hydroxylated m-ZrO₂(1̄11) with 4.5 bridging OH/nm², reaction O-H* + HfCl4 → O-HfCl3* + HCl at a full inhibitor layer of trimethoxy(propyl)silane (bound by Si(nPr)(OMe)3 + H* → SiC5H13O2* + CH4O; 2.3 per nm²), less one molecule per cell,, A = 1.33 nm², P = 10 Pa by transition-state theory on HSE06-D3(BJ)//r²SCAN+rVV10 (remark: not checked against measurements; no saddle was found; the products lie above the transition state; with estimated vibrations) → log10 of the net rate per site in s⁻¹ at 150 °C, ignoring competing reactions 1.8, log10 of the net rate per site in s⁻¹ at 250 °C, ignoring competing reactions 4.0, log10 of the net rate per site in s⁻¹ at 350 °C, ignoring competing reactions 4.1